DFT results

At the r²SCAN level, HoO$_{6}$RhSr$_{3}$ (R$\bar{3}$c, No. 167) shows a rms displacement at 298 K (O, c) of 0.074 Å and a rms displacement at 298 K (O, perpendicular to c) of 0.084 Å.

According to r2SCAN+rVV10, AgCuSnTe$_{4}$Zn (I$\bar{4}$, No. 82) has a vibrational free energy (50 K) of 20 meV/atom, a vibrational free energy (100 K) of 12 meV/atom, a vibrational free energy (200 K) of -16 meV/atom, a vibrational free energy (298 K) of -56 meV/atom, a vibrational free energy (600 K) of -224 meV/atom and a vibrational free energy (1000 K) of -506 meV/atom.

At the r²SCAN level, LaNOSr (R3m, No. 160) shows a highest polar longitudinal frequency of 508 cm-1.

According to r2SCAN+SOC, electrons in MgZnTe2 (Pmn21) has a highest power factor over relaxation time (with a coefficient of at least 100 microvolt per K, 300 K) of 4.9 ×10¹⁰ W/(m K² s) and a highest power factor over relaxation time (with a coefficient of at least 100 microvolt per K, 600 K) of 29 ×10¹⁰ W/(m K² s).